Crystal  Space group  Method  Lowest zone-center optical phonon frequency (negative if imaginary) [cm⁻¹]
SnCu4Sb  P4mm  DFT (r2SCAN)  79.33